{"formula": "Pd3B", "sg": "P6322", "xc": "DFT-LDA", "remark": "doubtful: it includes the strain energy of another functional's geometry", "formation energy [eV/atom]": -0.2}
{"formula": "MgPb2Sn2Se5", "sg": "Imm2", "xc": "HSEsol", "computed band gap [eV]": 0.4}